First-principles data

1. interstitial N at the IrAl(110)/Ta-terminated WC-type TaN(0001) interface, one solute per 1.14 nm² of interface, lattice-matched at 9:16 surface cells with a 5.9° twist, mismatch strain of -0.4% and -4.2% taken up by TaN: r2SCAN meta-GGA (remark: this method missed its lab check; an idealized interface, with no sites tried inside the TaN; the host has moments that may be an artifact; the conductor would break within itself first) Rice-Wang change in cleavage work per impurity atom (negative when embrittling), impurity left on the TaN side of the cleaved interface -2.17 eV, segregation-induced change in W_sep per unit area (solute staying on the TaN fracture surface) -0.30 J/m^2
2. MoSi2 (C11b) (211) twin boundary with As on Si sites, one impurity atom per 0.85 nm²: r2SCAN meta-GGA (remark: not checked against measurements) Rice-Wang change in cleavage work per impurity atom (negative when embrittling), impurity at its minimum-energy site on either cleaved surface -1.38 eV, change in the Griffith work of interfacial separation due to the solute (most stable site on either fracture surface) -0.26 J/m^2, surface segregation energy from a substitutional site in bulk MoSi2, solute at its most stable site on either fracture surface (negative if bound) -1.87 eV
3. Ir (fcc) sigma-9 (221)[1-10] symmetric tilt boundary containing H, one impurity atom per 0.89 nm²: r2SCAN meta-GGA (remark: only its sign was checked against measurements) Rice-Wang change in work of separation per solute atom, solute left in its as-cleaved position (negative if embrittling) -0.79 eV, change in work of separation per area, solute retained at the site exposed by cleavage -0.14 J/m^2
4. Cl-doped Σ3 (112)[1-10] symmetric tilt grain boundary of fcc Rh, one impurity atom per 0.71 nm²: r2SCAN meta-GGA (remark: only its sign was checked against measurements) Rice-Wang change in work of separation per solute atom, solute left in its as-cleaved position (negative if embrittling) -2.60 eV, change in work of separation per area, solute retained at the site exposed by cleavage -0.59 J/m^2
5. Ti at the coincidence-type interphase boundary between (111)-oriented Cu and (0001)-oriented, Ta-terminated trigonal Ta2N, one solute per 0.72 nm² of interface, lattice-matched at 13:9 surface cells with a 13.9° twist, mismatch strain of -1.2% and -1.2% taken up by Ta2N: r2SCAN meta-GGA (remark: this method missed its lab check; an idealized interface, with no sites tried inside the Ta2N; the conductor would break within itself first) Rice-Wang change in cleavage work per impurity atom (negative when embrittling), impurity left on the Ta2N side of the cleaved interface 0.22 eV, segregation-induced change in W_sep per unit area (solute staying on the Ta2N fracture surface) 0.05 J/m^2
6. S substituting for Al at the metastable form of the coincidence interface of Al-terminated θ-CuAl2(001) with Ta-terminated WC-type TaN(0001), one solute per 1.08 nm² of interface, lattice-matched at 3:15 surface cells with a 15° twist, mismatch strain of 0.1% and -3.7% taken up by TaN: GGA-PBEsol (remark: the same calculation in r2SCAN missed its lab check; an idealized interface, with no sites tried inside the TaN; the clean interface may be only metastable; the fracture surfaces are metastable; the conductor would break within itself first) Rice-Wang change in cleavage work per impurity atom (negative when embrittling), impurity left on the CuAl2 side of the cleaved interface -2.28 eV
7. silver atom replacing aluminum at the Σ3 [1-10](112) symmetric tilt grain boundary in RuAl of CsCl type, one impurity atom per 0.87 nm²: r2SCAN meta-GGA (remark: not checked against measurements; a lower, rearranged form isn't counted; the host has moments that may be an artifact) Rice-Wang change in cleavage work per impurity atom (negative when embrittling), impurity at its minimum-energy site on either cleaved surface -1.17 eV, change in the Griffith work of interfacial separation due to the solute (most stable site on either fracture surface) -0.21 J/m^2, surface segregation energy from a substitutional site in bulk RuAl, solute at its most stable site on either fracture surface (negative if bound) -1.80 eV
8. Re-doped Σ3(110) twist grain boundary in bcc molybdenum, one impurity atom per 0.84 nm²: RPBE (remark: only its sign in r2SCAN was checked against measurements) Rice-Wang change in cleavage work per impurity atom (negative when embrittling), impurity at its minimum-energy site on either cleaved surface 0.12 eV